Computed values

When BiI₂Br (P1, #1) is calculated with PBEsol+D3, the hole mass (harmonic mean over directions) is 1.080 m_e.
We ran DFT (PBEsol) on Mg₂Cd₃STe₄ (Cm, #8) (remark: doubtful) and found that its hole mass (harmonic mean over directions) is 0.278 m_e.
We ran PBEsol+D3(BJ) on KRbSnI₆ (Pc, #7) (remark: doubtful) and found that its hole mass (harmonic mean over directions) is 1.881 m_e.
We ran DFT (PBEsol) on Sr₂InGa₃S₈ (P222, #16) and found that its hole mass (harmonic mean over directions) is 0.868 m_e, its median energy of the optical transitions is 5.852 eV and its energy of mixing from SrIn2S4 and SrGa2S4 in the I422 structure is 7.288 meV/atom.
We ran DFT (LDA) on Cs₂GeBr₃Cl₂I (Cm, #8) and found that its hole mass (harmonic mean over directions) is 0.827 m_e.
We ran DFT (r2SCAN) on Au₂CdO₄ (I4₁/a, #88) and found that its hole mass (harmonic mean over directions) is 2.126 m_e.
We ran DFT (PBEsol) on Sr₂ZnNAs (P2₁/m, #11) and found that its hole mass (harmonic mean over directions) is 0.189 m_e, its shear modulus (Hill average) is 34.44 GPa, its Young's modulus (Hill average) is 85.80 GPa, its Poisson's ratio (Hill average) is 0.246 and its longitudinal speed of sound in a polycrystal is 4.544 km/s.
When LaMoN₃ (P2₁/m, #11) is calculated with DFT (r2SCAN) (remark: doubtful), the hole mass (harmonic mean over directions) is 1.084 m_e.
We ran TASK on Mg₂SeTe (R3̄m, #166) and found that its hole mass (harmonic mean over directions) is 0.379 m_e.
We ran PBEsol+D3(BJ) on Al5AsSb4 (Imm2) and found that its hole mass (harmonic mean over directions) is 0.302 m_e.
When AlGaS2I2 (Pc) is calculated with BEEF-vdW, the hole mass (harmonic mean over directions) is 0.884 m_e and the energy of mixing from GaSI and AlSI in the Pmn21 structure is 1.048 meV/atom.
We ran DFT (r2SCAN) on a sheet of UO2F2 (R-3m) (3 layers) and found that its hole mass (harmonic mean over directions) is 4.843 m_e.
When Rb₂CaZn₂Se₄ (C2/m, #12) is calculated with DFT (LDA) (remark: doubtful), the hole mass (harmonic mean over directions) is 0.686 m_e.
When RuSbAs (P21/c) is calculated with DFT (r2SCAN), the hole mass (harmonic mean over directions) is 0.572 m_e.
We ran DFT (LDA) on CsAsH (C2/m) (remark: doubtful: the gap is so narrow that the bands may be inverted) and found that its hole mass (harmonic mean over directions) is 0.458 m_e.
We ran DFT (r2SCAN) on Cs4KNaAs2 (P-6m2) (remark: doubtful) and found that its hole mass (harmonic mean over directions) is 2.406 m_e.
We ran DFT (PBEsol) on Cs₄H₃Br (Pmmm, #47) (remark: doubtful) and found that its hole mass (harmonic mean over directions) is 0.824 m_e.
When ZnGeP2 (C2) is calculated with DFT (r2SCAN), the hole mass (harmonic mean over directions) is 0.195 m_e, the shear modulus (Hill average) is 55.11 GPa, the Young's modulus (Hill average) is 135.9 GPa, the Poisson's ratio (Hill average) is 0.233, the longitudinal speed of sound in a polycrystal is 6.154 km/s and the transverse speed of sound in a polycrystal is 3.631 km/s. As measured, ZnGeP2 (chalcopyrite, I-42d) has a hole mass of 0.5 m_e.
We ran rSCAN on YLuGe₂O₇ (C2, #5) and found that its hole mass (harmonic mean over directions) is 2.258 m_e.
When a sheet of Mg2MnCl6 (C2/m) (1 layer) is calculated with rVV10, the hole mass (harmonic mean over directions) is 1.802 m_e and the largest spin moment on one atom is 4.484 μB.
We ran DFT (r2SCAN) on MgPb2S2Se (P-3m1) and found that its hole mass (harmonic mean over directions) is 0.256 m_e.
When Ga3AlBAs5 (Imm2) is calculated with OFR2, the hole mass (harmonic mean over directions) is 0.148 m_e.
When AgAuCdO₄ (P1̄, #2) is calculated with DFT (PBEsol) (remark: doubtful), the hole mass (harmonic mean over directions) is 2.498 m_e.
We ran LAK on Li₄Hf₃TiRh₄Pb₄ (P4̄3m, #215) and found that its hole mass (harmonic mean over directions) is 0.542 m_e, its median energy of the optical transitions is 2.980 eV and its energy of mixing from LiHfRhPb and LiTiRhPb in the F-43m structure is 1.116 meV/atom.